Simulation summary

amorphous In-Ga-Zn-O (In:Ga:Zn = 2:1:3), Zn atom (bonded to 4 O; 2.95 Å from the defect) at an O vacancy holding two H (charge +2; as one H on metal and a hydroxyl; the missing O was bonded to 3 In and 1 Zn; nearest metals In at 2.1 Å, In at 2.1 Å, Zn at 2.5 Å, In at 2.6 Å and Zn at 3.2 Å) / HSE06 on r2SCAN geometries (remark: such values missed their lab check; a learned potential made the glass) / nuclear quadrupole coupling constant C_Q of ⁶⁷Zn: 39.2 MHz